| Compound | Space group | Case | Method | Calculated energy band gap [eV] |
|---|---|---|---|---|
| AuTlI$_2$ | C2/m | +0.5% strain applied along the [001] axis | DD-r2SCANH | 3.04 |
| Ca2LuWO6 | C2/m | on the lattice of Sr2LuWO6 | DFT-HSE06 | 0.00 |